Q: What does DFT (PBEsol) give for cubic AlCr₄S₈ (No. 216) (cell parameters taken from Mo₄AlS₈)?
A: The density of electronic states g(E) within roughly 0.4 eV on either side of the Fermi level is 0.629 states/eV per atom, the near-E_F spin polarization is -11.67 % and the largest atomic spin magnetic moment is 1.961 μ_B.